(11-20) trigonal InCuPd2 surface in P3m1, trigonal, film 5.8 angstroms in thickness by r2SCAN meta-GGA -> work function 4.4 eV
(010) monoclinic Cr2Y2C3 surface in C2/m, monoclinic, film 5.0 angstroms in thickness by r2SCAN meta-GGA -> work function 3.7 eV
PdAuAl4, (101) film, about 14 Å thick ({111} on the underlying cubic axes), with Ga for the outermost Al by r2SCAN meta-GGA -> work function 4.5 eV
La4Ga2Al in R-3m, (10-11) surface, 8.8 Å film by r2SCAN meta-GGA -> work function 2.7 eV
(110) cubic CuIrHfSc surface in F-43m, cubic, film 11.4 angstroms in thickness by r2SCAN meta-GGA -> work function 3.9 eV
(10-10) trigonal Zn2Ni3Zr surface in P-3m1, trigonal, film 7.2 angstroms in thickness by r2SCAN meta-GGA -> work function 3.5 eV
Ca4Pd2Au in R-3m, (10-11) surface, 12.7 Å film by vdW-DF3-opt1 -> work function 2.9 eV
SrMgAgSn2 in I-4m2, (100) surface, 6.9 Å film by r2SCAN meta-GGA -> work function 3.7 eV
(11-20) rhombohedral NiS surface, film 4.7 angstroms in thickness by DFT (PBEsol) -> work function 5.2 eV
LaCu2, (110) film, about 13 Å thick, with Au for the outermost Cu by DFT (PBEsol) -> work function 3.5 eV
monoclinic W2NbS3Te3 in Cm, monoclinic, 2D form, 2-layer stack by TASK (remark: doubtful) -> work function 4.8 eV
(010) orthorhombic Sn2Al2GaRhSc3 surface in Amm2, orthorhombic, film 6.0 angstroms in thickness by DFT (PBEsol) -> work function 3.9 eV
InPtY2, thin film exposing the (110) face, thickness t ≈ 10 Å (ordered-cell indices) by DFT (PBEsol) -> work function 3.4 eV
(101) tetragonal Ga2CuPd3 surface in P4/mmm, tetragonal, film 11.7 angstroms in thickness by DFT (PBEsol) -> work function 4.5 eV
AgAuPd, thin film exposing the (100) face, thickness t ≈ 9 Å (ordered-cell indices) by TASK -> work function 4.5 eV
(001) orthorhombic NiFe5Hf6 surface in Immm, orthorhombic, film 6.6 angstroms in thickness by mBEEF (remark: doubtful) -> work function 4.3 eV
Co2Cu5 in C2/m, (100) surface, 12.3 Å film by r2SCAN meta-GGA -> work function 4.6 eV
(001) TiNiSi-type PtTiGe surface, film 7.5 angstroms in thickness by DFT (PBEsol) -> work function 4.4 eV
(10-10) hexagonal Bi2InPd6 surface in P-62m, hexagonal, film 19.5 angstroms in thickness by HSE12s -> work function 4.4 eV
(11-20) trigonal Ni3CaSr surface in P3m1, trigonal, film 6.0 angstroms in thickness by WC -> work function 2.4 eV
Pd3La3Ge, thin film exposing the (010) face, thickness: approx. 9 Å, indexing: ordered cell, substitution: Y for outermost La by DFT (PBEsol) -> work function 3.5 eV
(100) tetragonal CoRuLaB2 surface in I-4m2, tetragonal, film 7.5 angstroms in thickness by r2SCAN meta-GGA -> work function 4.0 eV
BaNiGa2 in R-3m, (10-10) surface, 6.0 Å film by HSE06 hybrid DFT -> work function 3.2 eV
(001) monoclinic MnCuSrTe3 surface in P21/m, monoclinic, film 9.0 angstroms in thickness by HSE06 hybrid DFT -> work function 5.4 eV